Simulation summary

* polar orthorhombic (Pca21) Hf0.5Zr0.5O2 with Y on 6.25% of the cation sites and compensating vacancies on 1.56% of the O sites, Hf15Zr15Y2O63 SQS supercell, one configuration, matched to the polar phase's (111) plane at -3% biaxial strain, own lowest-energy orientation: DFT-PBEsol (remark: not checked against measurements) shortest edge of the pseudocubic cell 5.014 Å, middle edge of the pseudocubic cell 5.048 Å, longest edge of the pseudocubic cell 5.180 Å
* Gd:ZrO2 in the antipolar Pbca phase, 12.5 cation% Gd, with compensating V_O on 3.12% of O sites, fully relaxed, single Zr28Gd4O62 SQS: DFT-r2SCAN (remark: not checked against measurements) shortest edge of the pseudocubic cell 5.104 Å, middle edge of the pseudocubic cell 5.167 Å, longest edge of the pseudocubic cell 5.295 Å